DFT results

r²SCANh predicts that monoclinic TiPt₂Se₅Te (Cm) has a theoretical bandgap of 0.67 eV.
HSE06 gives trigonal Fe₆SiN₂ (P3̄1m) (under 15 GPa) a theoretical bandgap of 0.00 eV.
GGA-PBEsol predicts that tetragonal Ru₅CoNi₂ (I4/mmm) (under 16 GPa) has a V/N of 11.7 Å³/atom.
r²SCAN gives orthorhombic AlAg (Pmma) a reflectivity R(λ = 589 nm) of 68.77 %, a refractive index n (λ = 589 nm) of 3.591, an imaginary part of the refractive index at 589 nm of 4.992, a refractive index n (λ = 193 nm) of 0.837 and an imaginary part of the refractive index at 193 nm of 1.497.